Calculated properties

Within optB86b-vdW on r²SCAN geometries, Zr impurity in vanadium mononitride (No. 187) (element-rich limits at μ<sub>i</sub> = μ<sub>i</sub>(pure element) or where a vacancy formation energy reaches zero, other compounds neglected) (remark: the same calculation in r2SCAN missed its lab check; this route is in doubt) is found to have an equilibrium activation energy for diffusion by the V vacancy mechanism, relative to its most stable site (V-rich limit) of 6.61 eV and an equilibrium activation energy for diffusion by the V vacancy mechanism, relative to its most stable site (N-rich limit) of 3.87 eV.